DFT results

With r2SCAN+rVV10, we obtain for the band of the Zn-O stretch of O bonded to Hf and Zn (the higher in wavenumber of 2 such; one mode per cell) at the reacting site after the step Hf-O-H* + ZnEt2 → Hf-O-ZnEt* + C2H6 (earlier: HfCl4 binds at O-H and loses Cl as HCl, then H2O replaces the grafted group's Cl with OH, releasing HCl (three times)) on α-cristobalite SiO2(101) with 4.9 single silanols per nm² (1.6 nm² cell) (remark: the product may have lower forms; less sure, as it couples to atoms that were held) a weight of the assigned motion in the band of 42 %. With r2SCAN+rVV10, we obtain for the band of the rock of GeH3 bonded to Ir (mixed with the bend of IrH bonded to 9 Ir; 2 modes per cell) at the reacting site after the step GeH4 → GeH3* + H* on uncovered (111) face of iridium (cell area 1.0 nm²) (remark: the product may have lower forms) a weight of the assigned motion in the band of 75 %. Calculations on the band of the rock of CH3 bonded to C (the highest in wavenumber of 3 such; one mode per cell) at the reacting site after the step AlMe2(OiPr) → AlMe(OiPr)* + Me* on uncovered (110) face of molybdenum (cell area 1.1 nm²) with r2SCAN+rVV10 (remark: the product may have lower forms) yield a weight of the assigned motion in the band of 68 %. With r2SCAN+rVV10, we obtain for the band of the Hf-N stretch of NH2 bonded to Hf (one mode per cell) at the reacting site before the step N-HfCl2(NH2)* + NH3 → N-HfCl(NH2)2* + HCl (earlier: HfCl4 binds at N-H and loses Cl as HCl, then NH3 replaces the grafted group's Cl with NH2, releasing HCl) on β-phase Si3N4 (0001) surface with areal densities of 6.0 NH2/nm² and 6.0 NH/nm² (cell area 1.5 nm²) (remark: less sure, as it couples to atoms that were held) a weight of the assigned motion in the band of 75 %. With r2SCAN+rVV10, we obtain for the band of the rock of SiH2 bonded to Cl and Ge (one mode per cell) at the reacting site after the step SiH3Cl(g) → SiH2Cl* + H* (at neighbouring atoms of two dimers in one row (bare Si and bare Ge)) on pristine Si(001)(2×1) (cell area 2.4 nm²) (remark: the product may have lower forms) a weight of the assigned motion in the band of 79 %. With r2SCAN+rVV10, we obtain for the band of the antisymmetric Si-C stretch of CH3 bonded to Si (mixed with the rock of CH3 bonded to Si; 2 modes per cell) at the reacting site after the step O-H* + SiMe3Cl → O-SiMe3* + HCl on hydroxylated α-Al2O3(0001) surface with 15.3 bridging OH groups per nm² (cell area 1.4 nm²) (remark: the product may have lower forms) a weight of the assigned motion in the band of 65 %.